DFT results

We ran RPBE on the (0001) surface of Sc2MgN (P63/mmc) and found that its adsorption energy of atomic oxygen at the GGA-RPBE level is -3.247 eV.

We ran RPBE on the (010) surface of Mn2Co3Si (Cmmm) and found that its adsorption energy of atomic oxygen at the GGA-RPBE level is -0.51 eV.

When AlFe4 (121) (I4/m) is calculated with RPBE, the adsorption energy of atomic oxygen at the GGA-RPBE level is -0.70 eV, the adsorption energy of atomic carbon at the GGA-RPBE level is 1.71 eV and the carbon adsorption energy minus oxygen adsorption energy calculated with the RPBE functional is 2.414 eV.

We ran RPBE on the (001) surface of Y2IrSi (Amm2) and found that its adsorption energy of atomic oxygen at the GGA-RPBE level is -1.928 eV.

When Ta3SiC2 (10-10) (P6_3/mmc) (slab: large) is calculated with RPBE, the adsorption energy of atomic oxygen at the GGA-RPBE level is -1.118 eV.

When MoTi2B2 (201) (P4/mbm) is calculated with RPBE, the adsorption energy of atomic oxygen at the GGA-RPBE level is -2.062 eV.

When Pd3Se8 (10-11) (R-3) is calculated with RPBE, the adsorption energy of atomic oxygen at the GGA-RPBE level is 1.89 eV, the CO adsorption energy (RPBE) is -0.03 eV and the RPBE adsorption energy difference ΔE_O − ΔE_CO is 1.927 eV.

When SnPd3Ba (011) (Imma) is calculated with RPBE (remark: relaxed again to a volume 9% larger than its try's), the adsorption energy of atomic oxygen at the GGA-RPBE level is 0.51 eV, the OH adsorption energy (RPBE) is -0.35 eV and the RPBE adsorption energy difference ΔE_O − ΔE_OH is 0.86 eV.